Compound  Symmetry  Functional  Volume per atom [Å³/atom]
orthorhombic Nb₂HgSrO₇  Imma, #74  HSE06  13.3